transition-state theory on r²SCAN+rVV10 run on (101) face of α-cristobalite (SiO2) bearing 4.9 single silanols (≡Si–OH) per square nanometre, reaction O-H* + B(OMe)3 → O-B(OMe)2* + MeOH (first ligand exchange), A_cell = 1.63 nm² (remark: this method missed its lab check on barriers) finished: log10 surface reaction rate constant (s⁻¹, from the adsorbed state, 100 °C) = -1.0, log10 surface reaction rate constant (s⁻¹, from the adsorbed state, 200 °C) = 1.7, log10 surface reaction rate constant (s⁻¹, from the adsorbed state, 300 °C) = 3.3, log10 surface reaction rate constant (s⁻¹, from the adsorbed state, 400 °C) = 4.5
transition-state theory on r²SCAN+rVV10 run on (100) silicon with a 2×1 dimer reconstruction and every dimer atom singly H-terminated, etch step (*Si)2(*SiH)SiF + HF(g) + H2O(g) → (*Si)(*SiH)SiF2 + *SiH + H2O(g) (HF breaking the Si-Si back bond, with H2O as the proton's relay; doped with As; As in place of a subsurface Si, two bonds from the site), A_cell = 1.18 nm² (remark: this method missed its lab check on barriers; a lower path may exist; a state is metallic, and so sensitive to the k-mesh; for very heavy doping, and the dopant's effect is uncertain by about 0.1 eV) finished: log10 of the elementary-step rate constant in s⁻¹ from the adsorbed state at T = 25 °C = -7.1, log10 of the elementary-step rate constant in s⁻¹ from the adsorbed state at T = 250 °C = 1.2, log10 of the elementary-step rate constant in s⁻¹ from the adsorbed state at T = 600 °C = 5.6
transition-state theory on rev-vdW-DF2//r²SCAN+rVV10 run on clean InN (11-20), reaction Ga(CH3)3(g) → Ga(CH3)2* + CH3* (dissociative adsorption; Ga(CH3)2 goes to the N atom and CH3 to the In atom) at two bonded surface atoms (bare In and bare N), in-plane supercell area 1.40 nm² (remark: r2SCAN+rVV10 missed its lab check on barriers; a barrierless path may exist) finished: log10 k_ads→TS (k in s⁻¹) at 400 °C = 12.1, log10 k_ads→TS (k in s⁻¹) at 550 °C = 12.3
transition-state theory on r²SCAN+rVV10 run on clean monoclinic HfO2(-111), reaction MeOH → OMe* + H* (dissociative adsorption), A_cell = 1.31 nm² (remark: this method missed its lab check on barriers) finished: log10 surface reaction rate constant (s⁻¹, from the adsorbed state, 100 °C) = 10.6, log10 surface reaction rate constant (s⁻¹, from the adsorbed state, 200 °C) = 11.0, log10 surface reaction rate constant (s⁻¹, from the adsorbed state, 300 °C) = 11.3, log10 surface reaction rate constant (s⁻¹, from the adsorbed state, 400 °C) = 11.5
transition-state theory on r²SCAN+rVV10 run on bare β-Si3N4(0001), reaction AlMe2* → AlMe* + Me* (further dissociation; following AlMe3 → AlMe2* + Me*; the grafted Al is bonded to three N and one Si of the surface), A_cell = 1.50 nm² (remark: not checked against measurements; a ligand had already left the adsorbed group, unlike in the equation; a lower path may exist; the starting fragment isn't quite the equation's) finished: decadic logarithm of the unimolecular rate constant in s⁻¹ for barrier crossing at 100 °C = -3.6, decadic logarithm of the unimolecular rate constant in s⁻¹ for barrier crossing at 200 °C = -0.2, decadic logarithm of the unimolecular rate constant in s⁻¹ for barrier crossing at 300 °C = 1.9, decadic logarithm of the unimolecular rate constant in s⁻¹ for barrier crossing at 400 °C = 3.5
transition-state theory on HSE06-D3(BJ)//r²SCAN+rVV10 run on AlN(0001) with 0.75 ML F (relative to top-layer Al), ligand transfer F* + BCl3 → Cl* + BFCl2, which hands Cl to a top Al atom (originally bonded to 3 N and 3 F), 1.33 nm² slab cell (remark: r2SCAN+rVV10 missed its lab check on barriers; a higher saddle may lie on the way; the polar slab has an unscreened field; the products lie above the transition state) finished: log10 k_ads→TS (s⁻¹) at 150 °C, adsorbed state as reactant = 6.1, log10 k_ads→TS (s⁻¹) at 250 °C, adsorbed state as reactant = 7.5, log10 k_ads→TS (s⁻¹) at 350 °C, adsorbed state as reactant = 8.4
transition-state theory on HSE06-D3(BJ)//r²SCAN+rVV10 with a ωB97M-V cluster correction run on dimerized Si0.5Ge0.5(100)-(2×1) with all dimer atoms singly capped by chlorine, etch step (*Ge)GeCl3 + *Si-Cl → *Ge-*Si + GeCl4(g), where the two that stay were already bonded before the step (GeCl4 leaving, with a neighbour's Cl; once the site has reacted with 2 HCl), site: Ge, initial bonds (Å): Cl 2.15, Cl 2.15, Cl 2.16, Ge 2.49, bond broken: 2.49 Å, cell area: 1.22 nm² (remark: r2SCAN+rVV10 missed its lab check on barriers; includes the strain of a crowded layer; its electronic state is in doubt; one random arrangement of the alloy; the products lie above the transition state) finished: decadic logarithm of the rate coefficient in s⁻¹ for passage over the barrier at 25 °C = -19.9, decadic logarithm of the rate coefficient in s⁻¹ for passage over the barrier at 250 °C = -5.3, decadic logarithm of the rate coefficient in s⁻¹ for passage over the barrier at 600 °C = 2.5
transition-state theory on rev-vdW-DF2//r²SCAN+rVV10 run on hydroxylated α-Al2O3(0001) surface with 15.3 nm⁻² of bridging OH, reaction O-H* + ZnMe2 → O-ZnMe* + CH4 (first ligand exchange), A_cell = 1.37 nm² (remark: r2SCAN+rVV10 missed its lab check on barriers) finished: log10 surface reaction rate constant (s⁻¹, from the adsorbed state, 300 °C) = 7.3, log10 surface reaction rate constant (s⁻¹, from the adsorbed state, 400 °C) = 8.1